DFT results

At the DFT (PBEsol) level, LuScTaNbO8 [P2] shows a shortest Lu nearest-neighbour distance of 2.144 angstrom and a maximum first-shell bond length around lutetium of 2.287 angstrom.

At the DFT (PBE) level, ordered LuTa0.5Nb0.5O4 [P2] shows a shortest Lu nearest-neighbour distance of 2.263 angstrom and a maximum first-shell bond length around lutetium of 2.560 angstrom.